NaLi2AcP2 [P-3m1] was studied in GGA-PBEsol, where its extinction coefficient κ (λ = 193 nm) equals 2.306.
trigonal Zn2In2S2Se3 [P-3m1] was studied in r²SCAN+D3(BJ), where its directionally averaged hole effective mass (harmonic mean) equals 0.982 m₀, its Voigt–Reuss–Hill shear modulus equals 18.36 GPa, its Hill-averaged Young's modulus equals 47.95 GPa, its C11 equals 90.56 GPa and its C12 equals 40.03 GPa.